Relaxed structures from a DFT study of the aqueous equilibrium [Ba(OH)(H2O)7]⁺ ⇌ [Ba(OH)2(H2O)6] + H⁺

They can include metastable forms and fragments. Learned potentials proposed many of the starting structures.

A dissolved species (1 Ba, 15 H and 8 O atoms, charge +1, singlet), relaxed in B3LYP-D4 in a continuum of water:
24
pbc="F F F"
Ba 0.004 -0.059 -0.111
O -1.455 1.816 -1.634
O 0.463 -2.839 0.089
O 1.749 0.242 -2.077
O 2.987 -0.323 0.092
O -1.934 -1.527 -1.519
O 0.615 -0.499 2.598
O -2.381 0.39 1.371
O 0.699 2.479 0.901
H -2.386 2.047 -1.491
H -1.296 1.993 -2.574
H 0.437 -3.417 -0.69
H 1.178 -3.197 0.638
H 2.012 -0.164 -2.913
H 3.495 0.441 0.402
H 2.686 -0.09 -0.858
H -2.66 -1.164 -2.049
H -2.147 -2.466 -1.408
H 0.024 -0.405 3.361
H 1.507 -0.548 2.975
H -3.263 0.317 0.975
H -2.467 1.092 2.035
H 1.405 2.612 1.551
H 0.727 3.267 0.337

A dissolved species (1 Ba, 13 H and 7 O atoms, charge +1, singlet), relaxed in B3LYP-D4 in a continuum of water:
21
pbc="F F F"
Ba -0.026 -0.045 -0.43
O -2.361 -1.378 0.39
O 0.177 0.299 2.39
O 2.731 0.209 0.09
O -2.228 1.69 -0.484
O 0.119 -0.905 -2.798
O 0.81 2.615 -0.795
O 0.869 -2.557 0.492
H 1.718 2.905 -0.969
H -3.271 -1.063 0.276
H 0.221 -1.275 -3.684
H -3.163 1.44 -0.423
H 0.793 -3.384 -0.008
H 1.029 0.318 2.853
H 3.3 0.928 -0.226
H 0.251 3.352 -1.087
H -0.451 -0.053 3.041
H 3.325 -0.549 0.2
H 0.832 -2.825 1.423
H -2.233 2.609 -0.793
H -2.443 -2.331 0.543

A dissolved species (1 Ba, 11 H and 6 O atoms, charge +1, singlet), relaxed in B3LYP-D4 in a continuum of water:
18
pbc="F F F"
Ba -0.15 0.536 -0.071
O 2.613 0.238 -0.23
O 0.074 -0.331 -2.7
O -0.156 -2.249 0.38
O 0.495 0.686 2.624
O -2.798 -0.214 0.309
O -0.623 2.948 -0.518
H 0.809 -0.045 3.18
H 0.207 0.229 -3.481
H -0.917 -2.849 0.409
H -0.835 3.872 -0.704
H 3.132 0.096 -1.037
H -3.591 0.342 0.276
H 0.621 -2.827 0.418
H -3.123 -1.104 0.519
H 3.267 0.409 0.465
H 0.32 -1.225 -2.987
H 0.654 1.487 3.147

A dissolved species (1 Ba, 15 H and 8 O atoms, charge +1, singlet), relaxed in B3LYP-D4 in a continuum of water:
24
pbc="F F F"
Ba 0.16 -0.022 -0.077
O -2.293 -1.377 0.214
O 0.117 0.169 2.759
O 2.857 -0.026 0.689
O -1.695 1.971 0.642
O -1.277 0.817 -2.598
O 0.499 -1.025 -2.496
O 1.345 2.454 -0.737
O 0.78 -2.639 0.798
H 2.122 2.52 -1.314
H -2.401 -2.311 -0.024
H 1.113 -1.178 -3.226
H -2.051 2.135 1.529
H 0.789 -3.405 0.203
H 0.821 -0.206 3.311
H -0.608 0.061 -2.762
H 3.328 -0.755 1.12
H 0.786 3.206 -0.989
H -0.693 0.048 3.278
H 3.454 0.735 0.755
H 0.489 -2.993 1.653
H -2.347 2.351 0.035
H -2.151 0.436 -2.765
H -3.145 -0.966 0

A dissolved species with 12 outer waters (1 Ba, 39 H and 20 O atoms, charge +1, singlet), relaxed in B3LYP-D4 in a continuum of water:
60
pbc="F F F"
Ba 0.068 0.311 -0.846
O -2.018 -1.264 0.116
O 0.49 0.287 2.012
O 2.89 0.43 -0.241
O -1.341 2.543 0.371
O -2.026 1.119 -2.552
O 0.507 -1.09 -3.144
O 1.163 2.648 -2.068
O 1.042 -2.507 -1.059
H 2.096 2.449 -2.308
H -2.426 -1.852 -0.559
H 1.147 -0.89 -3.841
H -1.559 2.288 1.296
H 0.932 -2.127 -1.991
H 1.195 0.962 2.126
H -2.248 0.341 -3.108
H 3.166 -0.456 0.089
H 1.213 3.32 -1.357
H 0.876 -0.568 2.344
H 2.934 1.047 0.523
H 0.41 -3.259 -0.987
H -2.213 2.614 -0.075
H -2.831 1.371 -2.052
H -2.761 -0.786 0.545
O -2.829 -2.916 -1.952
H -3.737 -3.206 -2.122
H -2.552 -2.374 -2.743
O 3.166 -2.201 0.503
H 3.903 -2.801 0.316
H 2.438 -2.435 -0.137
O -0.842 -4.55 -0.981
H -1.61 -4.036 -1.328
H -1.09 -4.786 -0.074
O -1.914 -1.311 -3.89
H -0.895 -1.249 -3.683
H -2 -1.534 -4.827
O 3.011 -1.787 5.162
H 2.533 -1.223 5.791
H 3.863 -1.341 5.039
O 1.575 -2.065 2.775
H 2.228 -2.195 2.051
H 2.106 -1.967 3.597
O -1.817 1.37 2.832
H -1.776 1.767 3.714
H -0.955 0.895 2.687
O -3.876 2.077 -0.723
H -4.056 1.472 0.037
H -4.653 2.649 -0.808
O 0.901 4.076 0.342
H -0.009 3.692 0.393
H 0.812 5.02 0.54
O -3.891 0.347 1.397
H -3.24 0.708 2.048
H -4.634 0.004 1.916
O 2.422 2.286 1.772
H 1.937 3.026 1.33
H 2.998 2.694 2.434
O 3.714 1.628 -2.546
H 3.574 1.143 -1.696
H 4.487 2.191 -2.395

A dissolved species with 12 outer waters (1 Ba, 39 H and 20 O atoms, charge +1, singlet), relaxed in B3LYP-D4 in a continuum of water:
60
pbc="F F F"
Ba 0.442 -0.534 -0.298
O -1.561 -2.218 0.834
O 0.256 -0.134 2.556
O 2.889 0.591 0.587
O -0.523 2.071 0.297
O -1.674 -0.272 -2.124
O 1.202 -3.053 -0.708
O 1.613 0.296 -2.706
O 2.158 -3.378 1.727
H 2.389 0.874 -2.515
H -1.669 -2.967 0.203
H 1.855 -3.318 -1.371
H -1.271 2.076 0.929
H 1.813 -3.304 0.779
H 1.01 0.289 2.996
H -1.836 -1.127 -2.597
H 3.306 -0.034 1.234
H 0.96 0.866 -3.176
H 0.15 -1.019 2.983
H 2.663 1.411 1.077
H 1.366 -3.268 2.291
H -0.693 2.738 -0.407
H -2.557 0.008 -1.774
H -2.437 -1.79 0.973
O 1.798 3.022 1.374
H 1.714 3.494 2.215
H 0.885 2.731 1.123
O 3.728 1.812 -1.779
H 3.61 1.343 -0.922
H 3.299 2.682 -1.625
O -0.563 1.721 -3.693
H -0.537 2.499 -3.093
H -1.071 1.039 -3.194
O -1.097 -4.08 -1.108
H -1.093 -5.044 -1.02
H -0.12 -3.756 -0.977
O -0.375 3.798 -1.827
H -0.844 4.639 -1.935
H 0.566 4.032 -1.633
O -0.237 -2.747 3.124
H -0.846 -2.692 2.343
H -0.749 -3.134 3.849
O 2.256 4.125 -1.096
H 2.667 5.003 -1.11
H 2.176 3.879 -0.142
O -2.097 1.27 2.462
H -1.254 0.791 2.658
H -2.324 1.757 3.268
O -4.105 0.462 -1.117
H -4.057 0.116 -0.192
H -4.191 1.423 -1.024
O -1.953 -2.731 -3.299
H -2.867 -2.978 -3.503
H -1.689 -3.311 -2.538
O 3.872 -1.345 2.214
H 3.811 -1.144 3.16
H 3.232 -2.095 2.065
O -3.722 -0.605 1.371
H -4.46 -0.864 1.942
H -3.214 0.085 1.869

A dissolved species with 12 outer waters (1 Ba, 41 H and 21 O atoms, charge +1, singlet), relaxed in B3LYP-D4 in a continuum of water:
63
pbc="F F F"
Ba 0.241 0.341 -0.037
O -2.138 -1.169 0.437
O 0.331 0.829 2.779
O 3.074 0.497 0.33
O -1.95 2.217 0.033
O -0.791 0.677 -2.848
O 0.984 -1.088 -2.2
O 1.126 3.038 0.388
O 1.02 -2.123 1.128
H 1.625 3.432 -0.377
H -2.232 -1.936 -0.176
H 1.865 -1.101 -2.598
H -1.85 2.676 0.9
H 0.627 -2.77 0.495
H 1.208 1.215 2.979
H -0.078 -0.041 -2.81
H 3.44 -0.394 0.555
H 0.402 3.654 0.576
H 0.271 -0.03 3.257
H 3.23 1.066 1.113
H 0.625 -2.243 2.019
H -1.741 2.852 -0.69
H -1.652 0.21 -2.926
H -2.908 -0.599 0.208
O 0.233 -3.35 -1.174
H -0.731 -3.357 -1.349
H 0.568 -2.501 -1.638
O 3.718 -2.097 0.862
H 2.754 -2.229 1.045
H 4.168 -2.281 1.701
O 2.523 3.899 -1.753
H 3.187 4.574 -1.547
H 3.041 3.074 -1.938
O 3.763 1.499 -2.107
H 4.726 1.532 -2.21
H 3.608 1.108 -1.211
O -0.02 -1.762 3.663
H -0.999 -1.894 3.548
H 0.216 -2.18 4.504
O -3.267 -0.657 -2.809
H -3.886 -0.579 -3.55
H -3.678 -0.167 -2.056
O -2.613 -2.041 2.985
H -3.214 -1.401 3.396
H -2.488 -1.72 2.055
O -1.142 3.358 -2.343
H -1.824 3.712 -2.933
H -0.993 2.43 -2.646
O -4.015 0.615 -0.506
H -4.875 0.882 -0.15
H -3.372 1.341 -0.29
O -2.525 -3.009 -1.609
H -2.859 -2.256 -2.156
H -3.257 -3.639 -1.54
O 1.57 -5.611 -1.903
H 2.041 -5.892 -1.105
H 1.083 -4.791 -1.632
O 2.728 2.269 2.467
H 2.204 2.772 1.798
H 3.261 2.921 2.945
O -1.393 3.01 2.604
H -2.125 2.986 3.237
H -0.843 2.219 2.811

A dissolved species with 12 outer waters (1 Ba, 41 H and 21 O atoms, charge +1, singlet), relaxed in B3LYP-D4 in a continuum of water:
63
pbc="F F F"
Ba 0.149 -0.284 -0.105
O -2.33 -1.508 0.632
O -0.083 0.271 2.843
O 2.847 -0.376 0.825
O -1.7 1.64 1.032
O -1.329 0.796 -2.4
O 0.527 -0.993 -2.642
O 1.266 2.313 0.094
O 0.535 -2.875 1.027
H 1.965 2.525 -0.574
H -2.187 -1.849 1.542
H 1.254 -0.902 -3.272
H -1.545 2.543 0.678
H 0.364 -3.641 0.417
H 0.745 0.783 2.984
H -0.668 0.118 -2.752
H 3.065 -1.239 1.256
H 0.586 3.02 0.014
H -0.745 0.92 2.529
H 2.885 0.303 1.535
H -0.092 -2.951 1.775
H -2.625 1.406 0.803
H -2.233 0.422 -2.499
H -3.051 -0.84 0.689
O -0.674 -3.316 -2.847
H -1.575 -3.132 -2.506
H -0.191 -2.423 -2.801
O 3.197 2.683 -1.804
H 3.887 3.318 -1.561
H 3.629 1.793 -1.739
O -1.246 -2.221 3.092
H -0.816 -1.35 3.249
H -1.561 -2.535 3.953
O 3.082 -2.842 1.971
H 3.627 -3.484 1.491
H 2.157 -2.989 1.646
O 2.288 1.687 2.57
H 1.972 2.147 1.757
H 2.827 2.334 3.08
O 4.146 0.144 -1.51
H 3.759 -0.074 -0.624
H 5.105 0.058 -1.399
O -0.897 3.995 -0.175
H -0.974 4.932 0.056
H -1.063 3.922 -1.152
O -4.13 0.559 0.269
H -4.21 0.363 -0.697
H -5.032 0.65 0.608
O -3.919 -0.233 -2.341
H -4.57 -0.158 -3.055
H -3.764 -1.201 -2.204
O -3.156 -2.75 -1.636
H -2.87 -2.457 -0.734
H -3.799 -3.462 -1.495
O -1.181 3.454 -2.8
H -2 3.733 -3.236
H -1.249 2.464 -2.725
O 0.257 -4.818 -0.822
H -0.412 -5.499 -0.657
H -0.088 -4.295 -1.602
O 3.826 3.434 4.073
H 3.376 4.275 4.252
H 4.646 3.69 3.623

A dissolved species (1 Ba, 14 H and 8 O atoms, singlet), relaxed in B3LYP-D4 in a continuum of water:
23
pbc="F F F"
Ba 0.026 0.022 0.034
O 0.691 -0.101 -2.645
O -2.058 -1.156 1.671
O -0.577 -2.17 -1.779
O -1.054 2.666 -0.381
O 0.903 1.455 2.262
O 2.603 0.725 -1.135
O -2.67 0.691 -0.024
O 1.501 -1.924 1.39
H 0.336 0.456 -3.352
H -2.214 -0.888 2.589
H -2.514 -0.456 1.093
H -0.079 -1.478 -2.33
H -0.05 -2.981 -1.825
H -1.858 2.059 -0.255
H -1.122 3.352 0.299
H 0.901 2.423 2.332
H 1.593 1.16 2.876
H 3.376 0.142 -1.147
H 2.011 0.427 -1.905
H -3.277 0.464 -0.743
H 1.119 -2.716 1.8
H 2.413 -2.172 1.173

A dissolved species with 12 outer waters (1 Ba, 38 H and 20 O atoms, singlet), relaxed in B3LYP-D4 in a continuum of water:
59
pbc="F F F"
Ba 0.08 0.314 -0.291
O 0.52 -0.371 -2.906
O -1.86 -1.095 1.454
O -0.765 -2.188 -1.686
O -0.266 3.075 -0.939
O 0.429 1.49 2.296
O 2.647 1.523 -0.756
O -2.668 0.601 -0.452
O 1.855 -1.521 0.896
H 0.006 0.192 -3.512
H -1.902 -0.662 2.334
H -2.369 -0.497 0.839
H -0.258 -1.579 -2.34
H -0.32 -3.047 -1.694
H -1.121 3.078 -1.428
H -0.462 3.514 -0.081
H 0.318 2.461 2.269
H 1.322 1.268 2.641
H 3.376 1.32 -0.128
H 2.924 1.071 -1.585
H -3.177 -0.101 -0.891
H 1.505 -2.432 1.071
H 2.65 -1.639 0.323
O -3.077 2.216 1.651
H -2.812 1.662 2.411
H -3.021 1.604 0.862
O 2.777 0.14 2.859
H 2.426 -0.579 2.274
H 2.953 -0.275 3.716
O -1.773 0.594 3.628
H -1.707 0.489 4.588
H -0.895 0.926 3.317
O -0.894 3.856 1.644
H -1.741 3.334 1.664
H -1.12 4.748 1.948
O -3.503 -2.02 -1.751
H -3.817 -2.546 -1
H -2.521 -2.134 -1.738
O -1.861 -3.761 1.123
H -2.36 -4.179 1.841
H -1.945 -2.784 1.279
O 0.844 -4.011 1.381
H 1.15 -4.647 0.716
H -0.142 -3.982 1.278
O -2.604 2.451 -2.229
H -2.714 1.714 -1.515
H -3.437 2.943 -2.26
O -1.29 1.465 -4.428
H -1.911 0.941 -4.954
H -1.828 1.815 -3.677
O 3.044 -0.204 -2.89
H 3.431 -0.118 -3.772
H 2.01 -0.274 -3.004
O 4.053 -1.543 -0.766
H 4.525 -2.353 -1.008
H 3.74 -1.136 -1.617
O 4.734 0.617 0.909
H 4.17 0.461 1.699
H 4.652 -0.209 0.385

A dissolved species with 12 outer waters (1 Ba, 38 H and 20 O atoms, singlet), relaxed in B3LYP-D4 in a continuum of water:
59
pbc="F F F"
Ba -1.035 -0.13 0.641
O 0.061 -0.303 -1.864
O -3.373 -0.598 2.392
O -1.826 -2.707 -0.275
O -1.429 2.686 -0.154
O 0.066 1.153 2.892
O 1.658 0.79 -0.023
O -3.431 1.356 0.792
O 0.347 -2.06 2.118
H 0.001 0.516 -2.387
H -3.536 -0.392 3.324
H -3.528 0.274 1.851
H -1.914 -2.569 -1.249
H -1.017 -3.255 -0.182
H -2.309 2.339 0.213
H -0.988 3.197 0.555
H 0.236 2.094 2.662
H 0.94 0.745 3.066
H 2.471 0.31 0.253
H 1.311 0.365 -0.853
H -4.015 1.038 0.083
H 1.137 -1.654 2.537
H 0.668 -2.745 1.493
O 0.262 3.737 1.863
H 0.276 4.583 2.334
H 1.035 3.753 1.245
O 2.212 3.4 -0.023
H 3.129 3.503 0.274
H 2.05 2.414 -0.055
O 4.091 -2.484 -0.812
H 4.81 -2.367 -1.451
H 3.256 -2.38 -1.335
O 3.934 -0.442 0.936
H 4.066 -1.212 0.319
H 4.73 0.105 0.859
O 1.693 -2.279 -2.077
H 1.612 -2.68 -2.954
H 1.087 -1.454 -2.078
O -4.879 -0.366 -1.265
H -4.996 -1.019 -0.535
H -5.78 -0.128 -1.528
O -1.779 -1.869 -2.901
H -1.343 -2.475 -3.518
H -1.046 -1.25 -2.572
O 2.362 -0.466 3.172
H 3.023 -0.46 2.438
H 2.86 -0.663 3.979
O -0.507 2.479 -2.781
H 0.302 3.036 -2.801
H -0.848 2.58 -1.865
O -5.03 -2.145 0.875
H -4.48 -1.64 1.527
H -5.917 -2.175 1.263
O 1.8 4.099 -2.658
H 2.536 3.744 -3.179
H 2.024 3.884 -1.721
O 0.75 -3.792 -0.01
H 1.132 -3.317 -0.792
H 1.079 -4.702 -0.058

A dissolved species with 12 outer waters (1 Ba, 40 H and 21 O atoms, singlet), relaxed in B3LYP-D4 in a continuum of water:
62
pbc="F F F"
Ba -0.175 -0.167 -0.59
O 1.147 -1.67 -2.501
O -2.175 -0.738 1.341
O -1.129 -2.67 -1.681
O -1.938 3.141 -0.169
O 0.773 1.213 1.687
O 1.946 0.885 -2.176
O -2.14 1.104 -1.8
O 1.02 -2.232 0.996
H 0.988 -1.583 -3.457
H -2.253 0.106 1.842
H -3.047 -0.91 0.905
H -0.22 -2.499 -2.087
H -1.04 -3.469 -1.143
H -2.105 2.365 -0.801
H -1.98 2.764 0.736
H 1.395 1.953 1.486
H 1.264 0.588 2.276
H 2.781 1.047 -1.685
H 1.925 -0.079 -2.42
H -3.039 0.753 -1.873
H 0.311 -2.848 1.281
H 1.629 -2.705 0.372
O 2.772 -3.005 -0.924
H 3.425 -2.341 -0.611
H 2.23 -2.533 -1.63
O -4.375 -1.566 -0.048
H -4.142 -2.525 0.03
H -5.24 -1.48 0.379
O 0.133 -0.92 -5.204
H -0.268 -0.101 -4.817
H 0.785 -0.597 -5.843
O -3.44 -4.144 0.229
H -2.71 -3.952 0.866
H -4.033 -4.75 0.699
O 2.397 3.222 0.794
H 2.687 3.951 1.362
H 1.722 3.604 0.166
O 4.077 1.521 -0.507
H 4.844 1.994 -0.862
H 3.557 2.191 0.005
O -2.409 2.898 4.831
H -1.985 2.412 5.555
H -2.075 3.805 4.921
O -1.394 -3.291 1.893
H -1.686 -2.345 1.881
H -1.447 -3.572 2.819
O -1.03 1.334 -4.142
H -1.495 1.257 -3.236
H -0.372 2.036 -4.028
O 2.056 -0.783 3.048
H 1.628 -1.056 3.874
H 1.725 -1.416 2.361
O 4.492 -1.112 0.241
H 4.361 -0.165 0.001
H 5.439 -1.272 0.11
O -1.825 1.799 2.346
H -0.847 1.686 2.286
H -2.008 2.192 3.23
O 0.498 4.006 -0.925
H -0.402 3.708 -0.612
H 0.413 4.958 -1.078

A dissolved species with 12 outer waters (1 Ba, 40 H and 21 O atoms, singlet), relaxed in B3LYP-D4 in a continuum of water:
62
pbc="F F F"
Ba -0.621 -0.067 -0.477
O 0.825 -0.734 -2.778
O -3.757 1.101 1.299
O -1.218 -2.284 -2.211
O -1.478 3.709 0.16
O 0.354 0.81 1.983
O 1.668 1.353 -1.342
O -2.551 1.593 -0.994
O -1.336 -2.149 1.252
H 1.113 -0.822 -3.702
H -3.142 1.563 1.907
H -3.385 1.301 0.38
H -0.376 -1.878 -2.589
H -0.99 -3.091 -1.701
H -1.924 2.953 -0.342
H -1.546 3.437 1.098
H 1.138 1.417 1.954
H 0.578 0.039 2.551
H 1.507 2.315 -1.438
H 1.49 0.84 -2.172
H -3.143 1.775 -1.735
H -2.288 -2.039 1.515
H -1.258 -3.01 0.777
O 1.884 -1.728 -0.601
H 2.597 -1.144 -0.271
H 1.689 -1.437 -1.546
O -3.793 -1.552 -2.799
H -4.106 -2.074 -3.552
H -2.871 -1.864 -2.642
O 1.857 -4.314 0.211
H 1.971 -4.226 1.186
H 1.95 -3.387 -0.126
O -0.768 -4.316 -0.347
H 0.198 -4.436 -0.126
H -1.165 -5.2 -0.336
O -3.896 -1.535 1.841
H -3.862 -0.553 1.667
H -4.155 -1.621 2.77
O 0.488 -1.698 3.208
H -0.231 -1.933 2.564
H 0.065 -1.704 4.08
O 2.325 2.653 1.661
H 1.948 3.161 0.897
H 2.377 3.29 2.389
O 2.115 -3.92 2.955
H 1.581 -3.101 3.095
H 3.023 -3.67 3.186
O 1.855 6.505 -1.109
H 1.549 6.793 -1.984
H 1.464 7.146 -0.494
O -1.712 2.441 2.707
H -0.941 1.832 2.588
H -1.661 2.765 3.618
O 3.685 0.36 0.165
H 3.04 0.811 -0.434
H 3.532 0.806 1.014
O 1.145 3.88 -0.504
H 0.176 3.854 -0.28
H 1.356 4.815 -0.723
O 1.666 -0.972 -5.632
H 1.336 -1.811 -5.988
H 2.631 -1.05 -5.701
